DFT (r2SCAN) run on rubidium hydroxide (RbOH) (No. 36) finished: largest Pockels coefficient = 1.99 pm/V, largest n3r = 7.72 pm/V, largest n3r over the permittivity along the field = 0.88 pm/V
DFT (r2SCAN) run on PbHo2S4 (No. 62) finished: vibrational free energy (50 K) = 29 meV/atom, vibrational free energy (100 K) = 24 meV/atom, vibrational free energy (200 K) = 1 meV/atom, vibrational free energy (298 K) = -32 meV/atom, vibrational free energy (600 K) = -177 meV/atom, vibrational free energy (1000 K) = -429 meV/atom
HSE06 + spin-orbit coupling run on Cd4OS3 (No. 31), p-type carriers finished: Seebeck coefficient at 600 K (doping 1e+18 per cm³) = 680 μV/K, Seebeck coefficient at 600 K (doping 1e+19 per cm³) = 483 μV/K, Seebeck coefficient at 600 K (doping 1e+20 per cm³) = 294 μV/K, Seebeck coefficient at 600 K (doping 1e+21 per cm³) = 135 μV/K
HSE06 + spin-orbit coupling run on rhombohedral silver tantalate (No. 161), n-type conduction finished: Seebeck coefficient at 300 K (doping 1e+18 per cm³) = -594 μV/K, Seebeck coefficient at 300 K (doping 1e+19 per cm³) = -397 μV/K, Seebeck coefficient at 300 K (doping 1e+20 per cm³) = -211 μV/K, Seebeck coefficient at 300 K (doping 1e+21 per cm³) = -70 μV/K
r²SCAN+rVV10 run on Sr2AlGeP (No. 11), evaluated at temperature T = 600 K finished: frequency below which heat is carried (50%) = 46 cm-1, frequency below which heat is carried (90%) = 115 cm-1
DFT (r2SCAN) run on Y3ONS2 (No. 12) finished: mean phonon frequency (Y) = 177 cm-1, mean phonon frequency (O) = 412 cm-1, mean phonon frequency (N) = 484 cm-1, mean phonon frequency (S) = 228 cm-1
DFT (r2SCAN) run on orthorhombic lithium magnesium nitride finished: mean on site force constant (Li) = 84 N/m, mean on site force constant (Mg) = 187 N/m, mean on site force constant (N) = 181 N/m
DFT (r2SCAN) run on diiridium trisulfide (Ir2S3) (No. 167), evaluated at temperature T = 300 K finished: lattice thermal conductivity within one 100 nm grain (a) = 14 W/(m K), lattice thermal conductivity within one 100 nm grain (b) = 14 W/(m K), lattice thermal conductivity within one 100 nm grain (c) = 13 W/(m K)
DFT (r2SCAN) run on Ag2Mg3F8 (No. 12), evaluated at temperature T = 300 K finished: median speed (heat carriers along the best direction) = 1.7 km/s, median lifetime (heat carriers along the best direction) = 3.2 ps
DFT (r2SCAN) run on MgHg2S3 (Cmc21) (remark: signs depend on the cell's orientation) finished: second-harmonic coefficient (d33) = 29.2 pm/V, second-harmonic coefficient (d32) = -17.9 pm/V, second-harmonic coefficient (d31) = -14.4 pm/V
DFT (r2SCAN) run on Sr2Bi2O2S3 (No. 12) finished: mean longitudinal polar phonon = 32 meV
r²SCAN+rVV10 run on Mg2Ga2Se4S (No. 164) finished: mean phonon frequency (Mg) = 227 cm-1, mean phonon frequency (Ga) = 177 cm-1, mean phonon frequency (Se) = 150 cm-1, mean phonon frequency (S) = 203 cm-1